Formula  System  Method  Remark  Result
a-SiO2 (4.1 OH/nm²)  reaction Ru(tmm)(CO)3 → Ru(tmm)(CO)2* + CO (Ru(tmm)(CO)3 = tricarbonyl(trimethylenemethane)ruthenium) at a full inhibitor layer of 1,3-dimethylimidazol-2-ylidene (bound by IMe + H* → C5H9N2*; 0.7 per nm²), at a gas pressure of 10 Pa, in a 1.45 nm² simulation cell  transition-state theory on ωB97M-V//r²SCAN+rVV10  not checked against measurements; from a constrained structure, not a true saddle; one patch of a glass that a learned potential made; the slab has a lower form; with estimated vibrations  Arrhenius activation energy of the reaction from the adsorbed state (250 °C) 1.62 eV; log10 of the rate constant of the reaction from the adsorbed state in s⁻¹ (250 °C) -3.7; log10 of the reverse rate constant in s⁻¹ (250 °C) 4.5; log10 of the reaction probability per collision (250 °C) -15.2
bare W(110)  reaction Hf(NMe2)4 → C8H23HfN4* + H* (by C-H scission; Hf(NMe2)4 = tetrakis(dimethylamido)hafnium) at a full inhibitor layer of 1-hexyne (bound by BuCCH → C6H9* + ½ H2; 5.4 per nm²), 1.48 nm² cell, gas at 10 Pa  transition-state theory on rev-vdW-DF2//r²SCAN+rVV10  not checked against measurements; from a constrained structure, not a true saddle; with estimated vibrations  Arrhenius activation energy of the reaction from the adsorbed state (250 °C) 4.91 eV; log10 of the rate constant of the reaction from the adsorbed state in s⁻¹ (250 °C) -38.8; log10 of the reaction probability per collision (250 °C) -53.6
a-Si3N4 with 4.3 NH2/nm² and 4.3 NH/nm²  reaction [C4H6O2]H* + RuO4 → [C4H6O2]ORuO2(OH)* at a full inhibitor layer of butanoic acid (bound by nPrCOOH + NH2* → C4H7O2* + NH3; 4.3 per nm²), less one molecule per cell,, at a gas pressure of 10 Pa, in a 1.16 nm² simulation cell  transition-state theory on rev-vdW-DF2//r²SCAN+rVV10  not checked against measurements; its edge-sharing tetrahedra may be unusually reactive; one patch of a glass that a learned potential made; the slab has a lower form; with estimated vibrations  Arrhenius activation energy of the reaction from the adsorbed state (250 °C) 0.95 eV; log10 of the rate constant of the reaction from the adsorbed state in s⁻¹ (250 °C) 3.2; log10 of the reverse rate constant in s⁻¹ (250 °C) -0.3; log10 of the reaction probability per collision (250 °C) -9.7